Calculated properties

Compound  Symmetry  Theory  Remark  B$_0$ [GPa]
rhombohedral MoCuAl$_4$  R-3m  PET-MAD-S 1.6 (machine-learned potential)  -  103
rhombohedral CsRbK$_2$ZnP$_2$  R3m  PET-OMat-S (machine-learned potential)  -  15
tetragonal AgCuHgSiTe$_4$  I-4  PET-OMat-S (machine-learned potential)  -  42
trigonal CdHg$_3$Zn$_4$Te$_8$  P3m1  DFT (PBEsol)  -  45
cubic AgRhCuSi  F-43m  DFT (PBEsol)  -  190
monoclinic La$_5$YCl$_6$  Cm  rVV10  -  23
tetragonal MgZr$_2$Ge  P4/mmm  DFT (PBEsol)  -  99
orthorhombic Cu$_2$SiSeTe$_2$  Cmc2$_1$  DFT (PBEsol)  -  65
triclinic Cs$_2$Cd$_3$Zr$_2$S$_8$  P-1  MACE-MPA-0+D3(BJ) (machine-learned potential)  -  18
Cu4Pt  C2/m  DFT (PBEsol)  doubtful: it relaxed to a cell whose proportions differ from the given one's by over 8%  191
orthorhombic CaIrCu  Imma  DFT (PBEsol)  -  127
MnCu2Al3  Cmmm  DFT (PBEsol)  -  131
orthorhombic Y$_3$Cu$_2$  Cmmm  DFT (PBEsol)  -  59
rhombohedral ZrTeHI  R3m  rVV10  -  38
orthorhombic Ti$_2$MnB$_2$  Cmmm  DFT (PBEsol)  -  237
monoclinic InGaAlP$_2$As  Cm  DFT (PBEsol)  -  74
rhombohedral Cd$_5$SeTe$_4$  R3m  DFT (PBEsol)  -  43
TiTaMo2  Fm-3m  DFT-LDA  -  225
orthorhombic Ga$_2$S$_2$Se  Imm2  PET-OMAD-S (machine-learned potential)  -  32
tetragonal Ca$_2$Li$_2$SeTeF$_2$  P4mm  HSE06 hybrid DFT  -  49
Ti3MoC2N2  Cmmm  DFT (PBEsol)  -  307
orthorhombic SnGe$_3$Si$_6$  Imm2  GFN1-xTB (tight binding)  -  78
tetragonal Cu$_2$YGaS$_4$  I-4  MACE-MPA-0 (machine-learned potential)  -  61
Sr3NBi  Pm-3m  PET-OMAD-S (machine-learned potential)  -  49
Ag2SbAlTe4  I-4  PET-OMat-S (machine-learned potential)  doubtful: the cell is unstable against strain in DFT  37
cubic MgYPdAu  F-43m  DFT (PBEsol)  -  97
trigonal Ti$_4$NbS$_5$Se$_5$  P3m1  rVV10  -  41
cubic ZrPtNi$_4$  F-43m  DFT (PBEsol)  -  227
tetragonal LiAgGa$_2$S$_4$  I-42m  PET-OMat-S (machine-learned potential)  -  52
tetragonal Na$_2$MgSiSe$_4$  I-42m  N12  -  29
cubic Ca$_2$CuGa  Fm-3m  WC  -  45
hexagonal La$_2$Ag$_6$AlGa$_3$  P-6m2  PET-OMat-S (machine-learned potential)  -  71